Task: estimate the r2SCAN meta-GGA result for the Pd-Ru-Co compound PdRuCo₈ (space group P2/m) (1 + 1 superlattice).
Answer: near-Fermi-level density of states (DOS, window half-width ≈ 0.4 eV) 0.842 states/eV per atom, spin polarisation in the vicinity of the Fermi level -57.08 % and maximum atom-resolved spin moment 2.034 Bohr magnetons

Task: estimate the DFT (PBEsol) result for HfTiNbN₃ (hafnium titanium niobium nitride) (space group P3m1).
Answer: near-Fermi-level density of states (DOS, window half-width ≈ 0.4 eV) 0.376 states/eV per atom

Task: estimate the DFT (PBE) result for Ta₂W₂GeSi₇ (space group Imm2) (1 + 1 superlattice).
Answer: near-Fermi-level density of states (DOS, window half-width ≈ 0.4 eV) 0.245 states/eV per atom

Task: estimate the LDA+U result for CoZnOTe (space group P3m1).
Answer: near-Fermi-level density of states (DOS, window half-width ≈ 0.4 eV) 0.415 states/eV per atom, spin polarisation in the vicinity of the Fermi level -61.14 % and maximum atom-resolved spin moment 2.394 Bohr magnetons